First-principles data

According to HSE12s, a (110) slab of TaNbVW (t ≈ 11 Å, outermost Nb atoms replaced with Ti) has a calculated band-gap energy of 0.00 eV.

According to GW (G₀W₀@r2SCAN), P substituting for N (site 5 of 8) in YSc3Al4N8 (Cm) (3.12% P) (remark: doubtful: the cells may differ in a second way, such as a distortion that only some of them made, so their differences needn't come from the stated change) has a calculated largest gap near E<sub>F</sub> of 2.143 eV and a calculated E<sub>gap</sub> (HOMO-LUMO) of 2.143 eV.

At the BEEF-vdW level, triclinic Sc<sub>5</sub>Ru (P-1) shows a DOS within ~0.4 eV of E<sub>F</sub> of 1.234 states/eV per atom.

At the HSE06 level, tetragonal Ta<sub>3</sub>In(1 1 0) surface (P4/mmm) (12.1 Å thick film) shows a DOS within ~0.2 eV of E<sub>F</sub> of 0.501 states/eV per atom.

According to GGA-PBEsol, the (010) surface of BeZnS2 (Pmc21) (12.5 Å film) has a VBM depth below vacuum of 6.01 eV.

At the HSE06 level, neutral antisite Te on the Se sublattice (site 1 of 2) in trigonal Zn<sub>3</sub>Se<sub>2</sub>Te (P3m1) (24-atom simulation cell, with respect to the elemental phases) (remark: doubtful: it includes the strain energy of another functional's geometry) shows a formation energy E<sub>f</sub> of 0.62 eV.

According to GW (G₀W₀@r2SCAN), the (100) surface of Sc5Ga2N7 (C2/m) (9.8 Å film) has a calculated band-gap energy of 2.24 eV.

At the r²SCAN level, trigonal ScAl<sub>2</sub>Si<sub>2</sub>(0001) surface (P-3m1) (6.2 Å thick film) shows a surface energy per unit area of 1.01 J/m².

According to HSEsol, monoclinic Ta<sub>4</sub>Se<sub>3</sub>S<sub>5</sub> (Cm) has a calculated band-gap energy of 0.00 eV.

According to GGA-PBEsol, tetragonal Zr<sub>4</sub>CoP (P4/mcc) has a DOS within ~0.4 eV of E<sub>F</sub> of 0.983 states/eV per atom.

According to vdW-DF-cx, substitutional Bi on the Zr site in orthorhombic ZrPdSi (Pnma) (1 in every 8 substituted) (remark: doubtful: it includes the strain energy of another functional's geometry) has a substitution energy E<sub>sub</sub> of 3.90 eV.

At the LAK level, substitutional As on the Se site (9-fold site) in trigonal BaTiSe<sub>3</sub> (P3m1) (16.7% As-doped) (remark: doubtful: the moment doesn't fit the electron count, so bands are partly filled on this k-mesh) shows a total magnetic moment per cell of 0.604 μB and a maximum local spin moment of 0.119 μB.

At the r²SCAN level, the (100) surface of Sc4GeS3 (I4/mmm) (10.5 Å film) shows a DOS within ~0.2 eV of E<sub>F</sub> of 0.318 states/eV per atom.

According to HSE06, hexagonal EuCdPb(11-20) surface (P6<sub>3</sub>mc) (10.0 Å thick film) (remark: doubtful: it includes the strain energy of another functional's geometry) has a surface energy per unit area of 0.72 J/m².

According to N12, substitutional Ti on the Zr site in tetragonal Zr<sub>2</sub>PdNi<sub>3</sub>In<sub>2</sub> (P-4m2) (1 in every 8 substituted) (remark: doubtful: it includes the strain energy of another functional's geometry) has a substitution energy E<sub>sub</sub> of 0.45 eV.

According to vdW-DF2, neutral antisite Pd on the Sn sublattice (4-fold site) in tetragonal Ba<sub>2</sub>SrPd<sub>4</sub>Sn<sub>3</sub> (P-4m2) (30-atom simulation cell, with respect to the elemental phases) (remark: doubtful: it includes the strain energy of another functional's geometry) has a formation energy E<sub>f</sub> of -0.13 eV.

At the r²SCAN level, substitutional Si on the As site in cubic Ti<sub>4</sub>As<sub>3</sub> (I-43d) (1 in every 12 substituted) shows a DOS within ~0.4 eV of E<sub>F</sub> of 0.735 states/eV per atom.

According to GGA-PBEsol, a neutral Al vacancy in InAlPSb (P21/m) (32-atom cell, from the pure elements) has a formation energy E<sub>f</sub> of 1.81 eV.

At the PET-OMat-S (machine-learned potential) level, substitutional Br on the Te site (site 2 of 2) in trigonal NbWSe<sub>3</sub>Te (P3m1) (1 in every 6 substituted) (remark: doubtful: it includes the strain energy of another functional's geometry) shows a substitution energy E<sub>sub</sub> of 0.34 eV.

According to N12, the (11-20) surface of HfZrAsP (R3m) (7.3 Å film) has a DOS within ~0.2 eV of E<sub>F</sub> of 0.396 states/eV per atom.

At the HSE12 level, the (11-20) surface of Ta2V2CN3 (P3m1) (7.8 Å film) shows a WF of 3.79 eV.

At the r2SCAN+SOC level, substitutional Si on the Ge site in tetragonal PdNiGe (P4/nmm) (1 in every 8 substituted) shows a DOS within ~0.4 eV of E<sub>F</sub> of 0.208 states/eV per atom.

At the TM level, tetragonal MgRh<sub>3</sub>In<sub>2</sub>(1 1 0) surface (P4/mmm) (6.7 Å thick film) (remark: doubtful: it includes the strain energy of another functional's geometry) shows a surface energy per unit area of 1.85 J/m².

According to r²SCAN, substitutional Zn on the Al site in trigonal LaAl<sub>2</sub>Ge<sub>2</sub> (P-3m1) (1 in every 12 substituted) has a DOS within ~0.4 eV of E<sub>F</sub> of 0.335 states/eV per atom.